First-principles data

With optB88-vdW, we obtain for Mn substituting for W in BaW2O6 (C2/m) (1 in 8) a net spin moment of the cell of 5 μB and a largest spin moment on one atom of 4.364 μB.
Calculations on CsPbAs(010) (R3m) (d_slab = 10.9 Å) with DFT-LDA (remark: doubtful: it includes the strain energy of another functional's geometry) yield a surface energy of 0.43 J/m2.